First-principles data

compound, system, theory, remark, "defect-induced O 1s core-level binding energy shift (initial-state approximation, single atom at 2.9 Å from the defect centre, higher-valued of 2 groups there) [eV]", "defect-induced O 1s core-level binding energy shift (initial-state approximation, mean of 2 atoms at 3.1 Å from the defect centre) [eV]", "defect-induced C 1s core-level binding energy shift (initial-state approximation, mean of 2 atoms at 3.2 Å from the defect centre) [eV]", "initial-state O 1s BE with the defect minus that without it, for one atom 3.2 Å from the defect center [eV]", "initial-state Hf 4f BE with the defect minus that without it, for one atom 3.3 Å from the defect center [eV]", "defect-induced Ti 2p core-level binding energy shift (initial-state approximation, mean of 2 atoms at 3.8 Å from the defect centre) [eV]"
Ti₃AlC(001)/monoclinic HfO₂(001)/Ti₃AlC(001), "interstitial C (0.5 Å outside the electrode's outer plane; nearest its centre are C at 0.0 Å, Al at 2.0 Å and Al at 2.0 Å) in a stack", PBEsol on r2SCAN geometries, atoms' shifts narrowly missed their lab check; one small model of the interface; the stack's own moments are left out, -0.10, -0.01, -0.01, -0.11, 0.08, -0.03